{"compound": "zinc-blende GeSi", "space_group": "F-43m", "system": "germanium-site calcium (Ca_Ge)", "method": "DFT-r2SCAN", "distance from the Ca atom to its nearest neighbour, Si (charge +1) [Å]": 2.74, "displacement of the Ca atom from the lattice site (charge +1) [Å]": 1.21}